Crystal; Symmetry; System; Theory; Remark; Result
single hafnium adatom at an A-type step, with its square microfacet, on Pt(111); -; -; transition-state theory on r2SCAN+rVV10 with PBEsol's prefactor; "this method missed its lab check on barriers; the adatom is metastable, as it's lower once it enters or rearranges the surface; the slab's magnetism may be an artefact"; "rate per path of descending the step by a hop (25 °C) 1.6e-07 s⁻¹; rate per path of descending the step by a hop (100 °C) 0.0011 s⁻¹; rate per path of descending the step by a hop (250 °C) 26 s⁻¹; rate per path of descending the step by a hop (400 °C) 7100 s⁻¹"
pristine Au(111); -; ordered monolayer of the phosphonic acid C10H6F17O3P (R-PO(OH)2 → RPO3* + H2, R = 1H,1H,2H,2H-perfluorodecyl); BEEF-vdW on rev-vdW-DF2 geometries; "this kind of calculation missed its lab check; without the herringbone reconstruction"; packing density with the lowest energy per molecule (out of 2.29, 2.75 and 3.43) 3.43 molecules/nm²
the gas-phase ligand exchange Ni(CH2CHCH2)2 + SiH3N(CH3)2 → Ni(CH2CHCH2)(N(CH3)2) + SiH3CH2CHCH2; -; -; PBE0-D3(BJ)//ωB97X-D3(BJ); not checked against measurements; transition-state enthalpy at 298 K (relative to the separated reactants, singlet path, step 1 of 2) 115.8 kJ/mol
zinc-blende BAs; -; Pd on the B site (Pd_B); HSE06; unreliable, as a larger cell changes the relaxation energy greatly; "relaxation energy (hole capture at charge -1) 0.15 eV; mean phonon energy (hole capture at charge -1) 46 meV"
OH-terminated α-cristobalite SiO₂(101) with 4.9 single Si-OH groups per nm²; -; band of the O-H stretch of weakly hydrogen-bonded OH bonded to Si (one mode per cell) at the reacting site before the step O-SiH3* + H2O → O-SiH2(OH)* + H2 (earlier: SiH3(NiPr2) binds at O-H and loses NiPr2 as HNiPr2), 1.6 nm² cell; r2SCAN+rVV10; -; "mean length of the stretching bonds 0.963 Å; Cartesian force constant between the bond's two atoms (along the bond) 48.5 eV/Å²; hydrogen-bond length from H to H 2.03 Å"
ZnO; -; N–S defect pair (N_O–S_O), charge +2, spin 1/2, about C1 symmetry, nucleus: Zn with 3 O at 1.91 to 1.95 Å and 1 S at 2.38 Å, 3.3 Å from the atom with the most spin; r2SCAN on HSE06 geometries; the isotropic part lacks core polarization; "isotropic ⁶⁷Zn hyperfine coupling a -7.66 MHz; axial ⁶⁷Zn hyperfine coupling b (A∥ = a + 2b) 2.96 MHz"
NH₂/NH-terminated β-Si₃N₄(0001) (6.0 and 6.0 nm⁻², respectively); -; reaction N-H* + Si(NCO)4 → N-Si(NCO)3* + HNCO (first ligand exchange), 1.50 nm² cell; HSE06-D3(BJ)//r2SCAN+rVV10; -; "computed gap of the thin slab with its surface states (before the step) 4.14 eV; highest occupied level of the slab (before the step, relative to vacuum) -4.87 eV; lowest unoccupied level of the slab (before the step, relative to vacuum) -0.73 eV; computed gap of the thin slab with its surface states (after the step, with any gaseous product gone) 4.50 eV; highest occupied level of the slab (after the step, with any gaseous product gone, relative to vacuum) -5.53 eV; lowest unoccupied level of the slab (after the step, with any gaseous product gone, relative to vacuum) -1.03 eV"
anatase TiO₂(001) hydroxylated to 4.7 terminal OH groups/nm²; -; "surface Ti atom (bonded to 5 O, and to O of the adsorbate; 1.6 Å below the adsorbate-free surface's top heavy atom) beside the adsorbed product of the step O-Ti(C5Me5)(OMe)2* + H2O → O-Ti(C5Me5)(OH)(OMe)* + MeOH (earlier: Ti(C5Me5)(OMe)3 binds at O-H and loses OMe as MeOH), coverage 0.78 per nm²"; HSE06 ΔSCF on r2SCAN+rVV10 geometries; "its lab check passed, but had no case like this; the real surface's full reconstruction is left out; its calibration, in a metal, may not carry over; the product may have lower forms; less sure, as electrons probably drifted into a level that the hole pulls down; less sure for a transition metal in a compound"; core-level Ti 2p3/2 binding energy (from the vacuum level of the adsorbate-free surface, calibrated to one measured line) 463.90 eV
O vacancy with added H near the interface of SiO₂ on the polar faces of GaN; -; 1.4 Å into the amorphous SiO2 from interface 2, the N face, (000-1), of GaN against SiO2; HSE06; "one site in one model; the passivant doesn't stay bonded at the defect; not checked against measurements"; binding energy (positive if bound) relative to interstitial H 3.9 Å into the amorphous SiO2 (Fermi level at the CBM of GaN) -0.06 eV
a-InGaZnO (In:Ga:Zn = 3:1:2); -; "In atom (bonded to 6 O; 3.36 Å from the defect) at an O vacancy holding two H (charge 0; as two H on metals; the missing O was bonded to 1 In and 2 Zn; nearest metals Zn at 2.0 Å, In at 2.0 Å, Zn at 2.3 Å, In at 3.2 Å and Ga at 3.5 Å)"; r²SCAN; "such values missed their lab check, which had only other elements; a learned potential made the glass"; "quadrupole coupling C_Q of ¹¹⁵In -110 MHz; field-gradient asymmetry η 0.67"
hexagonal La₂O₃; -; F–Zr defect pair (F_O–Zr_La), charge +1, spin 1/2, on the O site with 6 La at a mean 2.73 Å, about C1 symmetry, nucleus: Zr with 5 O at 2.06 to 2.16 Å, part of the defect and with the most spin; HSE06; "hardly checked against measurements for such a metal; much of the isotropic part may be the PAW potential's error; the isotropic part is numerically unsure by about 3 MHz; the orbital term is left out, and may be large; the isotropic part lacks core polarization"; "principal ⁹¹Zr hyperfine value (smallest in size) -42.6 MHz; principal ⁹¹Zr hyperfine value (middle in size) -44.9 MHz; principal ⁹¹Zr hyperfine value (largest in size) -65.2 MHz"
hydroxylated monoclinic HfO₂ (1̄11) facet with 2.3 terminal OH and 2.3 μ-OH groups per nm²; -; "O atom (in C5CrO5; bonded to C; O-C 1.15 Å) of the adsorbed product of the step Cr(CO)6 → Cr(CO)5* + CO, coverage 0.76 per nm²"; HSE06 ΔSCF on r2SCAN+rVV10 geometries; "its lab check passed, but had no case like this; the product may have lower forms; less sure, as electrons probably drifted into a level that the hole pulls down"; "core-level O 1s binding energy (from the vacuum level of the adsorbate-free surface, calibrated to one measured line) 538.14 eV; core-level O 1s binding-energy shift (relative to the substrate's own line) 2.95 eV"
zircon-type HfSiO₄; -; Al–N defect pair (Al_Si–N_O), charge +1, spin 1/2, about C1 symmetry, nucleus: Hf with 7 O at 2.01 to 2.43 Å and 1 N at 2.15 Å, 2.15 Å from the atom with the most spin; HSE06; "this charge is never the stable one; the isotropic part lacks core polarization"; "isotropic ¹⁷⁷Hf hyperfine coupling a -14.6 MHz; axial ¹⁷⁷Hf hyperfine coupling b (A∥ = a + 2b) -0.75 MHz"
surface reaction CHCHCHC* → CHCHC* + CH* on θ-phase CuAl₂(101) (Al/Cu termination); -; -; optB88-vdW//rev-vdW-DF2; the same calculation in rev-vdW-DF2 missed its lab check; activation barrier from the adsorbed reactant 1.46 eV
H interstitial in amorphous In-Hf-O (In:Hf = 5:1); -; 155-atom sample no. 6; DD-PBE0 + transition-state theory with r2SCAN prefactors; "a learned potential made the glass; the activation energy is too high, to judge by measurements on In-Ga-Zn oxides"; "log10 of the defect's diffusivity in cm²/s (charge +1, at 100 °C) -22.1; log10 of the defect's diffusivity in cm²/s (charge +1, at 200 °C) -17.4; log10 of the defect's diffusivity in cm²/s (charge +1, at 300 °C) -14.3; log10 of the defect's diffusivity in cm²/s (charge +1, at 400 °C) -12.2"
HCOOH on fluorinated monoclinic ZrO₂(1̄11) with 18.0 F/nm²; -; coverage 0.75 per nm², intact; ωB97M-V//r2SCAN+rVV10; "not checked against measurements; the surface is metastable, as it has a lower form; a bond of the surface opens"; adsorption energy (negative if bound) -1.24 eV
bare AlN(101̄0) surface; -; "surface Al atom (bonded to 3 N, and to N of the adsorbate; level with the adsorbate-free surface's top heavy atom) beside intact adsorbed Hf(NEtMe)4, coverage 0.59 per nm²"; PBEsol ΔSCF on r2SCAN+rVV10 geometries; "its lab check passed, but had no case like this; partly dissociated, with a bond stretched by over 18%; its calibration, in a metal, may not carry over; at best metastable, as a reacted form is lower"; core-level Al 2p3/2 binding energy (from the vacuum level of the adsorbate-free surface, calibrated to one measured line) 77.94 eV
theta-Al2O3; C2/m; Ga on Al's site next to N on O's site, charge 0, spin 1/2, on the Al site with 4 O at a mean 1.77 Å and the O site with 3 Al at a mean 1.79 Å, about C1 symmetry, nucleus: N with 2 Al at 1.82 to 1.90 Å and 1 Ga at 1.85 Å, part of the defect and with the most spin; PBEsol on HSE06 geometries; -; "isotropic ¹⁴N hyperfine coupling a 20.4 MHz; axial ¹⁴N hyperfine coupling b (A∥ = a + 2b) 36.8 MHz; quadrupole coupling eQVzz/h of ¹⁴N 4.57 MHz; net spin on the atom (in its Voronoi cell) 0.782 electrons"
InP; -; Zr on the In site (Zr_In), in its lowest form at each charge; DD-r2SCAN; -; isotropic principal value of the elastic dipole (positive if it expands the crystal) (charge +1, Fermi level at the valence band top) 1.7 eV
h-BN; P63/mmc; Be on B's site next to a vacancy of N, at the measured lattice, charge 0, atom: Be with 2 N at 1.56 Å, part of the defect; r²SCAN; the vacancy's electrons may be shared out unevenly; Bader charge of Be (ground state) 1.64 e
transition state for the gas-phase abstraction reaction Ti(CH₃)Cl₃ + Cl → Ti(CH₂)Cl₃ + HCl; -; doublet path; ωB97X-D3(BJ); -; "C-H distance (breaking bond) 1.36 Å; C-H Mayer bond order (breaking bond) 0.40; Cl-H distance (forming bond) 1.48 Å; Cl-H Mayer bond order (forming bond) 0.58"
rock-salt MgO:Al,Li with 2 Al_Mg and 2 Li_Mg in 16 formula units; -; lowest arrangement found, stress-free, space group P4/mmm, pseudocubic axes a ≤ b ≤ c; LDA; the same calculation in PBEsol on the r2SCAN+rVV10 structure missed its lab check; "optical permittivity along a 3.10; optical permittivity along b 3.10; optical permittivity along c 3.10"
Al(C2H5)2(CH3O) adsorbed on Al-terminated D023-ZrAl3(110); -; -; rev-vdW-DF2; "this method missed its lab check on binding energies; some starts fell apart, so it may be short-lived"; "harmonic free energy of adsorption at 10 Pa (200 °C) -0.60 eV; harmonic free energy of adsorption at 10 Pa (300 °C) -0.31 eV; harmonic free energy of adsorption at 10 Pa (400 °C) -0.01 eV"
Nb on W's site beside F on Se's site in free-standing monolayer 2H-WSe₂; -; -; r2SCAN+rVV10; -; most stable charge with Fermi level in mid gap 0.00 e
ordered Mg₀.₅Zn₀.₅Se; P4̄m2; Nb on the Zn site (Nb_Zn), an ordered alloy; r2SCAN+rVV10; the spin is unsure; local moment on the Nb atom (charge 0, in its PAW sphere) 1.97 μB
Al(C₂H₅)₃* → Al(C₂H₅)₂* + C₂H₅* on Al-terminated Al₃Ta(110) with 17.2 preadsorbed Al atoms/nm²; -; 1.4 nm² cell; harmonic transition-state theory on r2SCAN+rVV10//rev-vdW-DF2; "the same calculation in rev-vdW-DF2 missed its lab check on clean surfaces' barriers; the surface itself rearranges; may be too fast, as any rise to the separated fragments isn't counted"; "log10 of the forward rate constant in s⁻¹ (200 °C) 8.8; log10 of the forward rate constant in s⁻¹ (300 °C) 9.4; log10 of the forward rate constant in s⁻¹ (400 °C) 9.8; log10 of the reaction probability per collision from the gas (300 °C) -0.6"
Ti5Si3; P63/mcm; S trapped at a vacancy of Ti, the lowest of the inequivalent Ti sites, S next to 5 Ti, including the vacancy's formation, S taken from S2 gas, removed Ti referred to the pure element; RPBE on rescaled r2SCAN geometries; "not checked against measurements; a site further from the vacancy may bind it more"; "solution energy (without zero-point energy) -0.02 eV; solution energy (with zero-point energy from r2SCAN) 0.02 eV"
PtSi; Pnma; freestanding NW (wire axis ∥ [100], D = 0.98 nm), 28 atoms per repeat, as Pt14Si14; PBEsol on rescaled r2SCAN geometries; "this method missed its lab check on elements' work functions; partly reconstructed from the ideal cut"; work function 4.83 eV
reduced-density amorphous InGaZnO₄ (ρ = 5.53 g cm⁻³); -; "O atom (neighbours Ga at 2.01 Å (which has 4 O), In at 2.08 Å (3 O), In at 2.16 Å (5 O), In at 2.16 Å (5 O); 4.01 Å from the defect) at an O vacancy holding one H (charge 0; as H on metal; the missing O was bonded to 2 In, 1 Ga and 1 Zn; nearest metals Ga at 1.8 Å, In at 2.0 Å, In at 2.5 Å, Zn at 2.6 Å and In at 3.2 Å)"; HSE06 on r2SCAN geometries; "not checked against measurements; a learned potential made the glass; this form is never the stable one in HSE06"; "isotropic ¹⁷O hyperfine coupling -64.6 MHz; principal ¹⁷O hyperfine value (smallest in size) -50.2 MHz; principal ¹⁷O hyperfine value (middle in size) -50.5 MHz; principal ¹⁷O hyperfine value (largest in size) -93.0 MHz"
unsupported (1̄11) nanosheet comprising 3 cationic layers of m-Hf₀.₅Zr₀.₅O₂ (P21/c); -; Hf and Zr in alternate planes, with 4 × (O replaced by 2 F) on each face per 44 Å² cell; r2SCAN+rVV10; not checked against measurements; "mean bond length of F bound to 1 cation (at the face with the higher vacuum level) 1.89 Å; mean Bader charge of F bound to 1 cation (at the face with the higher vacuum level) -0.65 e; mean bond length of F bound to 2 cations (at the face with the higher vacuum level) 2.14 Å; mean Bader charge of F bound to 2 cations (at the face with the higher vacuum level) -0.74 e; mean bond length of F bound to 3 cations (at the face with the higher vacuum level) 2.27 Å; mean Bader charge of F bound to 3 cations (at the face with the higher vacuum level) -0.77 e"
OsSi; Pm-3m; free-standing 2.97 nm thick (111) film, 35 atomic layers, both faces Si-terminated; RPBE on rescaled r2SCAN geometries; this method missed its lab check on elements' work functions; work function 4.92 eV
LaCl₃ (101̄0) surface; -; reaction La(C2H5)2* + Cl* + C2H6(g) → La(C2H5)3* + HCl(g) at a top La atom (originally bonded to 8 Cl), 1.96 nm² cell; r2SCAN+rVV10; not checked against measurements; reaction energy of the ligand's uptake 3.34 eV